Calculated properties

crystal & case & method & remark & result \\
\hline
a free-standing (101) film of 6 cation layers cut from polar orthorhombic (Pca21) HfO2 & polar axis c, bare & HSE06 on r2SCAN+rVV10 geometries & not checked against measurements; it may have no barrier to the lower form; only metastable & difference in vacuum energy level, positively poled face minus negatively poled face -2.21 eV \\
a free-standing (111) film of 2 cation layers cut from polar orthorhombic (Pca21) Hf0.5Zr0.5O2 & polar axis c, Hf and Zr in alternate planes, with 4 H2O taken up on each face per 45 Å² cell & r2SCAN+rVV10 & not checked against measurements; some molecules are loosely bound and turn easily; sensitive to the arrangement of H & difference in vacuum energy level, positively poled face minus negatively poled face -0.31 eV; ionization potential change ΔI compared with the bare slab (bulk valence band top to vacuum level, both faces averaged) -1.37 eV \\